DFT results

r2SCAN with HSE06 band edges gives Na_Mg in MgZn₃Se₄ (space group P-43m) (an ordered alloy, with the pure elements as reservoirs) (remark: not checked against measurements) a formation energy with Fermi level in mid gap of 1.55 eV and a most stable charge with Fermi level in mid gap of -1 e. rev-vdW-DF2 with HSE06 band edges gives Se_S in galena (lead sulfide) (space group Fm-3m) (with the pure elements as reservoirs) (remark: not checked against measurements) a formation energy with Fermi level in mid gap of 0.13 eV and a most stable charge with Fermi level in mid gap of 0.00 e. rev-vdW-DF2 with HSE06 band edges gives interstitial Ru in InAl3As4 (space group P-43m) (an ordered alloy, with the pure elements as reservoirs) (remark: a lower state may be missing; not checked against measurements) a formation energy with Fermi level in mid gap of 2.73 eV and a most stable charge with Fermi level in mid gap of 0.00 e. r2SCAN+rVV10 with HSE06 band edges predicts that Coᵢ in rhombohedral bismuth selenide (with the pure elements as reservoirs) (remark: a lower state may be missing; not checked against measurements) has a formation energy with Fermi level in mid gap of 0.37 eV and a most stable charge with Fermi level in mid gap of 2 e.